Calculated properties

Task: estimate the HSE06+BSE result for Ca4SSe2Te (space group P-4m2).
Answer: refractive index at 589 nm including excitonic effects 2.466